We ran r2SCAN meta-GGA on an O atom (bonded to 2 Ga and 1 Zn; 2.93 Å from the defect) at interstitial H (charge -1; as H on metal; nearest metals Ga at 1.6 Å, In at 2.3 Å, Zn at 2.7 Å, Ga at 3.0 Å and Ga at 3.0 Å) in low-density amorphous structure of InGaZnO$_{4}$ at 4.75 grams per cubic centimetre (remark: such values missed their lab check; a learned potential made the glass; usually not the lowest form at this charge; includes a lasting rearrangement of the glass) and found that its quadrupole coupling C_Q of ¹⁷O is -5.58 MHz and its field-gradient asymmetry η is 0.81.